Computed values

TiNb2Ir9 [P-3m1] by DFT-PBEsol -> aggregate compressional wave velocity VP 5.804 km/s, transverse sound velocity vt of the polycrystalline aggregate 3.405 km/s, θD^el 461.4 K
PbTiF6 [Fm-3m] by HSEsol -> K0 57 GPa
ordered LaZnAs0.75P0.25 [Imm2] by DFT-PBEsol -> K0 82 GPa
ordered Sc0.75Al0.25N [I4/mmm], at 2.5 GPa by DFT-r2SCAN -> lowest zone-center optical phonon frequency (negative if imaginary) -56.36 cm-1
WTi2SiC4 [P3m1] by DFT-PBEsol -> calculated VBM–CBM gap 0.00 eV
RuAl [P213] by DFT-r2SCAN -> DOS near EF (about ±0.2 eV) 0.718 states/eV per atom
BaMgAl [I4/mmm], -2% uniaxial strain along [110] by DFT-HSE06 -> calculated VBM–CBM gap 0.00 eV
SrSnF6 [R-3], on the lattice of BaSnF6 by M06-2X -> calculated VBM–CBM gap 10.92 eV
SrCa3Ge4 [Cm], +2% uniaxial strain along [100] by DFT-r2SCAN -> lowest zone-center optical phonon frequency (negative if imaginary) 79.28 cm-1
CsCdTlCl6 [P312], +1.5% biaxial strain in the (0001) plane by DFT-r2SCAN (remark: without LO-TO splitting) -> highest Γ-point phonon frequency 245 cm-1
CdHg2Zn3S6 [P3m1] by PBEsol+U -> calculated direct band gap 0.348 eV
In3Ga2P2Sb3 [C2] by r2SCAN+D3(BJ) (remark: doubtful) -> average ε∞ 12.83, static refractive index n(0) averaged over directions 3.582
ScLu2AlO6 [C2/m] by DD-r2SCANH -> calculated VBM–CBM gap 6.42 eV
SrY2Ag2Au [I4mm] by MACE-MPA-0 (machine-learned potential) -> volume 25.8 Å3/atom
TiPtNiAl [F-43m] by DFT-PBEsol -> volume 13.7 Å3/atom
MgZrIrTl [F-43m] by DFT-r2SCAN -> formation energy from the elements -0.34 eV per atom